When Al0.67Sc0.33N with 8.33% cation-site Gd doping in the layered-hexagonal (h-BN-type) phase, layers held planar (fully relaxed Al28Sc16Gd4N48 supercell, one special quasi-random structure) is calculated with DFT-PBEsol (remark: the same calculation in HSE06 missed its lab check; 4f levels left out), the computed band gap (counting any defect levels) is 1.09 eV.

We ran DFT (r2SCAN) on a C substitutional on O (C_O) in ordered Hf0.5Zr0.5O2 (Pc, #7) (ordered phase of the alloy, minimum-energy defect configuration at each q) (remark: not checked against measurements) and found that its transition level above valence band (+3/+2) is 2.16 eV, its pressure coefficient of the transition level's height above the valence band (+3/+2) is -13 meV/GPa and its pressure coefficient of the transition level's depth below the conduction band (+3/+2) is 26 meV/GPa.